Simulation summary

When SiMe3(NEt2) adsorbed on α-cristobalite SiO2(101) with 2.4 OSiMe3 and 2.4 OH per nm² (non-dissociative adsorption, θ = 0.61 nm⁻²) is calculated with r2SCAN+rVV10 (remark: not checked against measurements; one of several forms of this termination), the adsorption energy (negative if bound) is -0.56 eV.